Computed values

* monoclinic Ba₂AgGa₂ (C2/m): DFT (r2SCAN) stiffness coefficient c46 -1.2 GPa
* cubic MnFe₃ (Fm3̄m): DFT (r2SCAN) volume magnetization μ_0M 2.72 T, Fermi-level spin polarization -69 %
* rhombohedral Sm₂SiAt₂ (R3̄m): r2SCAN+rVV10 volume 35.1 Å^3/atom
* tetragonal LaMnSb₂ (P4/nmm): r2SCAN+rVV10 magnetization M 0.00 Bohr magnetons per atom
* tetragonal WO3 (P4/ncc): r2SCAN shifted to the HSE06 gap index of refraction at 589 nm for light polarized perpendicular to the c-axis 2.63, RI at 589 nm (along c) 2.29; vs experiment: WO3 (P21/c): refractive index 2.5 (single crystal, 298 K, mean of principal indices, modified Chaulnes method)
* Na2UPuTe4 (P2/m): r2SCAN+rVV10 density of electronic states at ε_F 0.30 per eV per atom
* monoclinic Au₃In₄ (C2/m): DFT (r2SCAN) unscreened intraband plasma energy 7.01 eV, minimum unscreened plasma energy over polarizations 5.86 eV, energy of the lowest-lying plasmon 9.70 eV, localized surface plasmon resonance quality factor −ε_1/ε_2 at 633 nm 0.44, solar absorptance at zero transmittance 24 %, visible transmittance T_vis at a film thickness of 10 nm 15 %
* rhombohedral Y₂AuAl₆Si₄ (R3̄m): DFT (r2SCAN) nearest-neighbour bond length d(Al–Si) 2.50 Å, nearest-neighbour bond length d(Au–Al) 2.55 Å, nearest-neighbour bond length d(Y–Si) 2.96 Å
* tetragonal La₂Pt₃CuSn₄ (P4̄m2): DFT (r2SCAN) abs(C_Q) for Cu 5.02 MHz, highest NQR transition frequency for Cu 2.51 MHz
* monoclinic Fr₅ClF₄ (C2/m): r2SCAN+rVV10 energy above the ground-state hull 34 meV atom⁻¹, crystal density 6.57 g/cm^3, ΔE_f with SOC -2.686 eV atom⁻¹
* monoclinic CaYCuTe₃ (P2₁/m): r2SCAN+rVV10 energy offset between the first and second valence bands 0.16 eV
* α-MoGe₂: DFT (r2SCAN) (remark: metallic, and in good metals electrons carry most of the heat) Pugh's ductility index (B/G) 1.38, v_l 6.31 km/s, transverse wave speed c_T 3.83 km/s, mean sound velocity v_m 4.23 km/s, Θ_D 503 K, κ_L,min 1.2 W/(m·K)